Simulation summary

According to r2SCAN meta-GGA, AgAl6CuNi4 (No. 12) has a density of 6.224 g/cm³, a mean distance to the nearest neighbour of 2.485 Å, a lattice constant a of 8.306 Å, a lattice constant b of 5.868 Å, a lattice constant c of 6.553 Å and a β of the conventional cell of 108.4 °.
According to r2SCAN meta-GGA, Ru5Ti (No. 189) has a density of 11.06 g/cm³, a mean distance to the nearest neighbour of 2.665 Å, a lattice constant a of 4.713 Å, a lattice constant c of 4.317 Å and a mean distance from the Ti site to its 12 nearest neighbours of 2.705 Å.
According to r2SCAN meta-GGA, CGePb2 (No. 160) has a density of 8.259 g/cm³, a mean distance to the nearest neighbour of 2.450 Å, a lattice constant a of 4.101 Å, a lattice constant c of 41.32 Å and a mean distance from the Pb site to its first shell of neighbours of 2.498 Å.
When unstrained SiC (cubic, F-43m) is measured, the density is 3.2 g/cm³ (298 K). At the r2SCAN meta-GGA level, 3C-SiC (F-43m) (+1% biaxial strain in the (110) plane) shows a density of 3.166 g/cm³, a mean distance to the nearest neighbour of 1.892 Å, a shortest distance from Si to its first shell of neighbours of 1.892 Å, a longest distance from Si to its first shell of neighbours of 1.903 Å and a strain normal to the (110) plane of -0.258 %.
At the r²SCAN+D3(BJ) level, ordered HgTe0.25Se0.75 (No. 6) shows a density of 8.324 g/cm³, a mean distance to the nearest neighbour of 2.607 Å, a lattice constant a of 6.281 Å, a lattice constant b of 4.264 Å, a lattice constant c of 8.692 Å and a β of the conventional cell of 90.27 °.
According to r2SCAN meta-GGA, Ag4Zr (No. 87) has a density of 9.663 g/cm³, a mean distance to the nearest neighbour of 2.913 Å and a mean distance from Zr to its 12 nearest neighbours of 2.938 Å.
According to r2SCAN meta-GGA, ordered Mg0.25Zn0.75Te (No. 215) (-3% equibiaxial strain in (110)) has a density of 5.266 g/cm³, a mean distance to the nearest neighbour of 2.631 Å, a shortest distance from Mg to its first shell of neighbours of 2.722 Å, a longest distance from Mg to its first shell of neighbours of 2.742 Å and a strain normal to the (110) plane of 2.542 %.
According to r2SCAN meta-GGA, CCrTa (No. 156) has a density of 11.51 g/cm³, a lattice constant a of 3.000 Å, a lattice constant c of 4.535 Å and a mean distance from the Ta site to its 3 nearest neighbours of 2.164 Å.
According to r2SCAN meta-GGA, VW (No. 38) has a density of 13.36 g/cm³, a mean distance to the nearest neighbour of 2.647 Å, a lattice constant a of 4.353 Å, a lattice constant b of 6.157 Å, a lattice constant c of 8.710 Å and a mean distance from the V site to its 14 nearest neighbours of 2.841 Å.
According to DFT (PBEsol), GaLa3Tl2 (No. 164) has a density of 8.635 g/cm³, a mean distance to the nearest neighbour of 3.304 Å, a lattice constant a of 5.450 Å, a lattice constant c of 6.692 Å and a mean distance from the Tl site to its 14 nearest neighbours of 3.562 Å.
At the r2SCAN meta-GGA level, GeTaY (No. 129) shows a density of 8.998 g/cm³, a mean distance to the nearest neighbour of 2.841 Å, a lattice constant a of 4.030 Å, a lattice constant c of 7.784 Å and a mean distance from the Ta site to its 8 nearest neighbours of 2.816 Å.
When unstrained Ni2SiO4 (γ (spinel), Fd-3m) is measured, the density is 5.348 g/cm³ (296 K, X-ray diffraction). At the HSE06 hybrid DFT level, gamma-nickel orthosilicate (-1.6% equibiaxial strain in (110)) shows a density of 5.441 g/cm³, a mean distance to the nearest neighbour of 1.758 Å, a shortest distance from Si to its first shell of neighbours of 1.646 Å, a longest distance from Si to its first shell of neighbours of 1.649 Å and a strain normal to the (110) plane of 1.366 %.
According to r2SCAN meta-GGA, CdLa2PbO6 (R3) has a density of 7.515 g/cm³, a mean distance to the nearest neighbour of 2.230 Å, a lattice constant a of 5.974 Å, a lattice constant c of 14.87 Å and a mean distance from the La site to its 3 nearest neighbours of 2.383 Å.
According to DFT (PBEsol), BaZn2GaSi (I4mm) has a density of 5.974 g/cm³, a mean distance to the nearest neighbour of 2.717 Å, a lattice constant a of 4.392 Å, a lattice constant c of 10.54 Å and a mean distance from the Ba site to its 16 nearest neighbours of 3.394 Å.
According to r2SCAN meta-GGA, OsPSb (No. 31) has a density of 10.50 g/cm³, a mean distance to the nearest neighbour of 2.439 Å, a lattice constant a of 3.095 Å, a lattice constant b of 5.555 Å, a lattice constant c of 6.311 Å and a mean distance from the P site to its 4 nearest neighbours of 2.423 Å.
According to r2SCAN meta-GGA, V2Mn3Al (P4/mmm) (remark: doubtful) has a density of 5.894 g/cm³, a mean distance to the nearest neighbour of 2.593 Å, a lattice constant a of 3.063 Å, a lattice constant c of 8.822 Å and a mean distance from the Mn site to its 14 nearest neighbours of 2.791 Å.
According to r2SCAN meta-GGA, ordered Ge0.5Sn0.5S (No. 12) has a density of 4.715 g/cm³, a mean distance to the nearest neighbour of 2.630 Å, a lattice constant a of 13.06 Å, a lattice constant b of 3.958 Å, a lattice constant c of 7.086 Å and a β of the conventional cell of 100.8 °.
At the DFT (PBEsol) level, HgMg3S2Te2 (No. 8) shows a density of 4.401 g/cm³, a mean distance to the nearest neighbour of 2.570 Å, a lattice constant a of 7.438 Å, a lattice constant b of 4.295 Å, a lattice constant c of 14.22 Å and a β of the conventional cell of 100.0 °.
At the r2SCAN meta-GGA level, AgS3SrY (No. 63) shows a density of 4.563 g/cm³, a mean distance to the nearest neighbour of 2.624 Å, a lattice constant a of 4.043 Å, a lattice constant b of 13.29 Å, a lattice constant c of 10.31 Å and a mean distance from the Ag site to its 4 nearest neighbours of 2.507 Å.
At the DFT (PBEsol) level, copper scandium oxide (No. 33) shows a density of 5.170 g/cm³, a mean distance to the nearest neighbour of 1.882 Å, a lattice constant a of 5.615 Å, a lattice constant b of 6.220 Å, a lattice constant c of 5.168 Å and a mean distance from the Sc site to its 4 nearest neighbours of 2.102 Å.
At the r2SCAN meta-GGA level, InAg4Sn (C2/m) shows a density of 9.435 g/cm³, a mean distance to the nearest neighbour of 2.914 Å, a lattice constant a of 9.493 Å, a lattice constant b of 3.897 Å, a lattice constant c of 6.753 Å and a β of the conventional cell of 110.4 °.
At the r2SCAN meta-GGA level, LiMgSb (No. 186) shows a density of 3.480 g/cm³, a mean distance to the nearest neighbour of 2.835 Å, a lattice constant a of 4.658 Å, a lattice constant c of 7.771 Å and a mean distance from the Mg site to its 7 nearest neighbours of 3.039 Å.
At the r2SCAN meta-GGA level, Au2In8NiPd (No. 139) shows a density of 9.272 g/cm³, a mean distance to the nearest neighbour of 2.718 Å, a lattice constant a of 6.400 Å, a lattice constant c of 12.92 Å and a mean distance from the In site to its 10 nearest neighbours of 3.039 Å.
According to DFT (PBEsol), NaRbKSb (F-43m) has a density of 3.008 g/cm³, a mean distance to the nearest neighbour of 3.641 Å, a lattice constant a of 8.409 Å and a mean distance from the Na site to its 8 nearest neighbours of 3.641 Å.